DFT results

orthorhombic GaAl2P2N [Imm2] | PBEsol | lowest optical phonon at the zone centre (negative if imaginary) 105.1 cm⁻¹
chalcopyrite AgGaS2 [I-42d], +1.5% uniaxial strain along [001], other dimensions held | HSE06 | lowest optical phonon at the zone centre (negative if imaginary) 42.28 cm⁻¹
ZrTi2AgN [P4/mmm], +2% uniaxial strain along [110] | r2SCAN | lowest optical phonon at the zone centre (negative if imaginary) 117.7 cm⁻¹
orthorhombic K2TaNbO6 [Imm2] | PBEsol | lowest optical phonon at the zone centre (negative if imaginary) -29.94 cm⁻¹ | mean electronic relative permittivity 5.588 | long-wavelength refractive index (mean over directions) 2.364; vs experimental value: KTa0.5Nb0.5O3 (alloy): refractive index = 2.275 (film, at 488 nm)